Simulation summary

Formula & Theory & Distance to the closest Cu atom at the energetically most favorable site [Å] & Adsorption height at the most stable site, measured from the clean surface's topmost atom [Å] & Bader charge at the lowest-energy site [e] & Absolute value of the Hirshfeld-projected spin moment on the adatom, most stable site [μ_B] \\
\hline
single cobalt adatom on copper (100) subjected to 3% in-plane biaxial compression & r2SCAN+rVV10 & 2.41 & 1.68 & 0.16 & 2.13 \\